- KTbTe<sub>2</sub> [R-3m]: r2SCAN meta-GGA bulk modulus B<sub>0</sub> 30 GPa
- InSc<sub>2</sub>Se<sub>4</sub> [C2/m]: r2SCAN+rVV10 bulk modulus B<sub>0</sub> 45 GPa